According to SevenNet-0 (machine-learned potential), MoSi2-type Au2Al has a lowest zone-center optical phonon frequency (negative if imaginary) of 46.80 cm-1. According to r2SCAN, CuAu-ordered AlGaN2 in P-4m2, No. 115 has a κl,avg (300 K) of 150.2 W/mK, a κph(300 K) perpendicular to the c axis of 164.2 W/mK and a mean κ_lat of the monoisotopic crystal at T = 300 K of 160.8 W/mK. According to r2SCAN, Ba4TeSeH4 in Cmmm, No. 65 has a computed bandgap of 2.24 eV. At the rev-vdW-DF2 level, AtBr3 in Cmc21 (remark: without LO-TO splitting) shows a maximum zone-center phonon frequency (no LO-TO splitting) of 169 cm-1. According to r²SCAN+SOC, YAu2Ge2 in I4/mmm, No. 139 (at 9 GPa) has a volume per atom of 18.3 Å3/atom. At the r2SCAN level, stannite CZGSe in I-42m, No. 121 (-3.6% uniaxial strain along [100], other dimensions held) shows a lowest zone-center optical phonon frequency (negative if imaginary) of 57.86 cm-1. According to HSE06, CdHg2MgS4 in Cm, No. 8 has an E_form of -0.71 eV atom⁻¹. According to r2SCAN, Pt3Sn2Pb in R32, No. 155 has a volume per atom of 20.9 Å3/atom. According to r2SCAN, WReS4 in P-6m2, No. 187 has a density of states within about 0.2 eV of the Fermi energy of 0.576 states/eV per atom. According to r²SCAN+SOC, TiMo2RuN4 in P-3m1 has a density of states within about 0.2 eV of the Fermi energy of 0.646 states/eV per atom. At the HISS level, MgZrZn in P4/nmm, No. 129 shows a volume per atom of 19.8 Å3/atom. According to HSE06, Ag2CuIn in P4/mmm has a density of states within about 0.2 eV of the Fermi energy of 0.230 states/eV per atom and a Fermi velocity averaged over the Fermi surface of 14.47 10⁵ m/s. At the r²SCAN+D3(BJ)-ATM level, TaNbCu3Al3 in P4mm, No. 99 (-3% biaxial strain in the (001) plane) shows a computed bandgap of 0.00 eV. According to r²SCAN+D3(BJ)-ATM, Cs5CuAs2 in R-3m, No. 166 has a computed bandgap of 1.06 eV. At the PBEsol level, AgAlSnS4 in I-4, No. 82 (-0.8% biaxial strain in the (001) plane) (remark: without LO-TO splitting) shows a maximum zone-center phonon frequency (no LO-TO splitting) of 439 cm-1. At the MACE-MPA-0 (machine-learned potential) level, SrRuCoAs2 in I-4m2, No. 119 (remark: without LO-TO splitting) shows a maximum zone-center phonon frequency (no LO-TO splitting) of 267 cm-1. At the HSEsol level, Ba2ScRuO6 in Fm-3m, No. 225 (remark: not the ground state) shows a volume per atom of 13.0 Å3/atom. At the BLYP level, InGa3Sb4 in Amm2, No. 38 (remark: doubtful: it includes the strain energy of another functional's geometry) shows an E_form of -0.17 eV atom⁻¹. At the optB88-vdW level, Fr2AgBiBr3Cl3 in Fmm2, No. 42 shows an E_form of -1.48 eV atom⁻¹. According to GW (G0W0 from HSE06), InAl3Sb4 in P-43m, No. 215 (at 1 GPa) has a computed direct band gap of 1.604 eV. At the MACE-MPA-0 (machine-learned potential) level, Zn2SSe in P3m1, No. 156 (+2.25% uniaxial strain along [0001]) shows an E_strain of 3.678 meV per atom and a uniaxial stress (tension positive) of 2.372 GPa. According to r2SCAN, Ca3S2Se in P-3m1 (-3.6% biaxial strain in the (10-10) plane) has a cell length c of 9.662 Å, a ρ_calc of 3.170 g/cm³, a mean nearest-neighbor separation of 2.814 Å, a shortest Se–neighbor distance in the first coordination shell of 2.876 Å, a maximum distance from Se to its first-shell neighbors of 2.920 Å and a strain perpendicular to the (10-10) plane of 2.320 %. According to PBEsol, Al2B3N5 in I-4m2 (at 10 GPa) has a volume per atom of 7.3 Å3/atom. At the LDA level, hexagonal close-packed aluminum (+2.4% shear strain between [1-100] and [0001]) shows a computed bandgap of 0.00 eV. In the lab, unstrained Al (Fm-3m) shows a band gap of 0 eV (a metal, no gap).